- Ba8Sb4OH2 in I4/mmm, Va_H× defect, 30-site supercell, all Δμ = 0 relative to the elemental phases: optB86b-vdW (remark: doubtful: it includes the strain energy of another functional's geometry) E_f 1.11 eV
- ordered Cd0.75Zn0.25S0.5Te0.5 in Pm, Va_Cd× defect (site 1 of 3), 32-site supercell, all Δμ = 0 relative to the elemental phases: DFT (PBEsol) E_f 2.93 eV
- NbW2ReSe8 in Imm2, Va_W× defect, 24-site supercell, all Δμ = 0 relative to the elemental phases: DFT-LDA (remark: doubtful: it includes the strain energy of another functional's geometry) E_f 4.70 eV
- BaTiAs2O8 in P-3, Va_As× defect, 36-site supercell, all Δμ = 0 relative to the elemental phases: r²SCAN+D3(BJ) E_f 7.91 eV
- ordered Ta0.125Nb0.875As0.125P0.875 in P2, Ta_Nb× defect (site 1 of 5), 32-site supercell, all Δμ = 0 relative to the elemental phases: HSE06 hybrid DFT (remark: doubtful: it includes the strain energy of another functional's geometry) E_f 0.15 eV
- V6Mo5Ir in Immm, neutral Mo-on-V antisite (8-fold site), 24-atom cell, from the pure elements: r2SCAN meta-GGA E_f 0.40 eV
- Sc6Ag5Bi in Immm, Va_Ag× defect (site 3 of 3), 24-site supercell, all Δμ = 0 relative to the elemental phases: DFT (PBEsol) (remark: doubtful: it relaxed to a cell whose proportions differ from the given one's by over 8%) E_f 1.37 eV
- TiTaCr4 in F-43m, Va_Cr× defect, 24-site supercell, all Δμ = 0 relative to the elemental phases: LAK (remark: doubtful: it includes the strain energy of another functional's geometry) E_f 2.68 eV
- CaLaRh2 in P4/mmm, Va_La× defect, 32-site supercell, all Δμ = 0 relative to the elemental phases: PET-OMAD-S (machine-learned potential) E_f 4.10 eV
- HfPt3Se8 in P-3m1, Va_Pt× defect (site 2 of 2), 36-site supercell, all Δμ = 0 relative to the elemental phases: SevenNet-l3i5 (machine-learned potential) (remark: doubtful: it includes the strain energy of another functional's geometry) E_f 1.80 eV
- VTaO4 in P2/c, neutral V vacancy, 24-atom cell, from the pure elements: r2SCAN meta-GGA E_f 5.20 eV
- Mn3FeSi4 in R3, neutral Fe vacancy, 32-atom cell, from the pure elements: rSCAN (remark: doubtful: it includes the strain energy of another functional's geometry) E_f 1.50 eV
- LiYB4H16 in P-42m, H_i× defect, 44-site supercell, all Δμ = 0 relative to the elemental phases: r²SCAN+D3(BJ) E_f 2.32 eV
- dinickel boride in Fm-3m, Va_B× defect, 24-atom simulation cell, B-rich chemical potentials: PET-OMAD-S (machine-learned potential) E_f 2.63 eV
- Sc4AuSe3 in P2/c, neutral Au vacancy, 32-atom cell, from the pure elements: r2SCAN meta-GGA E_f 2.07 eV
- Ru3CoNiAl5 in P4mm, Va_Ru× defect (next to 8 Al, 1 Co and 5 Ru), 40-site supercell, all Δμ = 0 relative to the elemental phases: r²SCAN-L (remark: doubtful: it includes the strain energy of another functional's geometry) E_f 1.33 eV
- PbFCl-type calcium hydride chloride in P4/nmm, Va_Cl× defect, 48-site supercell, all Δμ = 0 relative to the elemental phases: r²SCAN+D4 E_f 4.81 eV
- TiRhCu in I4mm, neutral O interstitial, 27-atom cell, from the pure elements: DFT-LDA (remark: doubtful: it includes the strain energy of another functional's geometry) E_f -2.46 eV
- Hf3S2SeTe3, Va_S× defect in a sheet, 36-site supercell, all Δμ = 0 relative to the elemental phases: r2SCAN meta-GGA E_f 4.43 eV
- Hf3SnSSe7 in P3m1, Va_Se× defect (site 3 of 7), 36-site supercell, all Δμ = 0 relative to the elemental phases: r²SCAN+D3(BJ) E_f 3.84 eV
- NbRh5Si in P4/mmm, neutral N interstitial, 28-atom cell, from the pure elements: WC (remark: doubtful: it includes the strain energy of another functional's geometry) E_f -0.15 eV
- ordered In0.5Ga0.5P0.75As0.25 in P1, Va_Ga× defect (site 4 of 4), 32-site supercell, all Δμ = 0 relative to the elemental phases: r2SCAN meta-GGA (remark: doubtful) E_f 3.98 eV
- FrCoF3 in P63/mmc, Va_Fr× defect, 30-site supercell, all Δμ = 0 relative to the elemental phases: DFT (PBEsol) E_f 2.96 eV
- WMo14Al in P4/mmm, O_i× defect, 32-site supercell, all Δμ = 0 relative to the elemental phases: HSE06 hybrid DFT (remark: doubtful: it includes the strain energy of another functional's geometry) E_f -1.70 eV